First-principles data

a free-standing (11-20) film of 8 cation layers cut from hexagonal (P-3m1) La2O3, indexed on a 3.9 × 3.9 × 6.1 Å cell, with 2 HF taken up on each face per 41 Å² cell / HSE06 on r²SCAN+rVV10 geometries (remark: not checked against measurements; sensitive to the arrangement of H) / magnitude of the vacuum potential step across the slab: 0.02 eV / shift in bulk-based ionization potential from the bare-slab value (averaged over both surfaces): 0.83 eV
free-standing fluorite (Fm-3m) CeO2(111) slab with 5 cation layers, with 3 × (O replaced by NH) on each face per 51 Å² cell / r²SCAN+rVV10 (remark: not checked against measurements; sensitive to the arrangement of H) / magnitude of the vacuum potential step across the slab: 0.00 eV / shift in bulk-based ionization potential from the bare-slab value (averaged over both surfaces): -0.89 eV
isolated slab with 8 metal-atom layers built from bulk P21/c Hf0.5Zr0.5O2 in the (011) orientation, Hf and Zr in alternate planes, with 3 HCl taken up on each face per 38 Å² cell / r²SCAN on r²SCAN+rVV10 geometries (remark: not checked against measurements; some molecules are loosely bound and turn easily; sensitive to the arrangement of H) / magnitude of the vacuum potential step across the slab: 0.79 eV